## gaseous Mn(iPrCp)2
r2SCAN-D4//PBE0-D3(BJ) results
remark: a ground state's spin is unsure
energy of the sextet relative to the doublet: 33.5 kJ/mol